Simulation summary

ZrTiN2 (space group P4/mmm), neutral N vacancy (next to 4 Ti and 2 Zr), under +1.5% of biaxial strain in the (001) plane, 32-atom cell, from the pure elements
functional: r²SCAN
remark: doubtful: it includes the strain energy of another functional's geometry
formation energy: 3.1 eV

NaSb (space group P21/c), neutral Sb vacancy (site 2 of 2), 32-atom cell, Sb-rich
functional: r²SCAN
formation energy: 1.2 eV

BiSb$_{3}$Te$_{6}$ (space group Cm), V$_{\mathrm{Te}}^{0}$ defect (site 6 of 6), 30-atom cell, chemical potentials of the pure elements
functional: PBE+D3(BJ)
formation energy: 1.9 eV

YNbO$_{4}$ (space group P2$_{1}$), V$_{\mathrm{O}}^{0}$ defect (site 4 of 4), 24-atom cell, chemical potentials of the pure elements
functional: GGA-PBE
remark: doubtful: it includes the strain energy of another functional's geometry
formation energy: 4.9 eV

Hg$_{2}$ZnTeS$_{2}$ (space group Cm), Te$_{\mathrm{Zn}}^{0}$ defect, 30-atom cell, chemical potentials of the pure elements
functional: r²SCAN
formation energy: 3.2 eV

Ag$_{2}$O (space group P4$_{2}$/nnm), O$_{\mathrm{i}}^{0}$ defect, in-plane strain: +1.5% biaxial, plane: (001), cell size: 24 atoms, μ_Ag at the Ag-rich limit
functional: LDA
formation energy: 0.7 eV

rhombohedral ZnIn$_{2}$S$_{4}$, V$_{\mathrm{S}}^{0}$ defect (next to 3 In and 1 Zn), 28-atom cell, chemical potentials of the pure elements
functional: LDA
remark: doubtful: it includes the strain energy of another functional's geometry
formation energy: 2.2 eV

LiH$_{2}$OBr (space group Cmcm), O$_{\mathrm{i}}^{0}$ defect, 40-atom cell, chemical potentials of the pure elements
functional: WC
remark: doubtful: it includes the strain energy of another functional's geometry
formation energy: 0.8 eV

TiTaCN (space group R3m), neutral Ta vacancy, 28-atom cell, from the pure elements
functional: r2SCAN+SOC
remark: doubtful: it includes the strain energy of another functional's geometry
formation energy: 2.6 eV

Pt (space group Fm-3m), neutral Pt vacancy, 27-atom cell, from the pure elements
functional: EAM (force field)
formation energy: 1.8 eV
measured: Pt (Fm-3m): vacancy formation energy 1.5 eV (approximate value)

Ga$_{2}$AlAs$_{3}$ (space group Imm2), Al$_{\mathrm{Ga}}^{0}$ defect, 30-atom cell, chemical potentials of the pure elements
functional: GGA-PBE
formation energy: -0.3 eV

ferroelectric orthorhombic HfO$_{2}$, V$_{\mathrm{O}}^{0}$ defect (4-fold site), 24-atom supercell, O-rich conditions
functional: r²SCAN
remark: doubtful
formation energy: 6.6 eV

NiAg$_{2}$Al$_{3}$ (space group P4/mmm), Al$_{\mathrm{Ni}}^{0}$ defect, 24-atom cell, chemical potentials of the pure elements
functional: LAK
remark: doubtful: it includes the strain energy of another functional's geometry
formation energy: 2.8 eV

InAs, In$_{\mathrm{As}}^{0}$ defect, 32-atom supercell, In-rich conditions
functional: SevenNet-0+D3(BJ) (machine-learned potential)
formation energy: 0.9 eV

SnSi$_{7}$ (space group R3m), H$_{\mathrm{i}}^{0}$ defect, 32-atom supercell, Sn-rich conditions
functional: LDA
remark: doubtful: it includes the strain energy of another functional's geometry
formation energy: 1.0 eV

YMo$_{4}$N$_{5}$ (space group P4/mmm), V$_{\mathrm{Mo}}^{0}$ defect, 30-atom cell, chemical potentials of the pure elements
functional: GGA-PBEsol
formation energy: 1.8 eV

PdSe (space group P$\bar{3}$m1), V$_{\mathrm{Pd}}^{0}$ defect, 36-atom supercell, Pd-rich conditions
functional: GGA-PBEsol
formation energy: 0.4 eV

Cd$_{3}$S$_{2}$Se (space group P3m1), Cd$_{\mathrm{Se}}^{0}$ defect, 24-atom cell, chemical potentials of the pure elements
functional: GGA-PBEsol
formation energy: 3.5 eV

zinc-blende AlN, Li$_{\mathrm{i}}^{0}$ defect, 32-atom supercell, Al-rich conditions
functional: PET-OMat-S (machine-learned potential)
formation energy: 1.1 eV

LaGaO3 (space group Imma), neutral La vacancy, 30-atom cell, from the pure elements
functional: optB88-vdW
remark: doubtful: it includes the strain energy of another functional's geometry
formation energy: 13.0 eV

CdZn$_{5}$ (space group P$\bar{6}$m2), V$_{\mathrm{Zn}}^{0}$ defect (site 3 of 3), 24-atom supercell, Cd-rich conditions
functional: r²SCAN
formation energy: 0.2 eV

SnPtS2Se2 (space group P2/m), neutral Sn vacancy, 24-atom cell, from the pure elements
functional: MACE-MPA-0+D3(BJ) (machine-learned potential)
formation energy: 3.6 eV

Y$_{2}$PCl$_{3}$ (space group P4/mmm), V$_{\mathrm{Y}}^{0}$ defect, 24-atom cell, chemical potentials of the pure elements
functional: GGA-PBEsol
formation energy: 5.4 eV

TiTaNbC3 (space group I4mm), neutral Ti-on-Nb antisite, 30-atom cell, from the pure elements
functional: r²SCAN
formation energy: -0.8 eV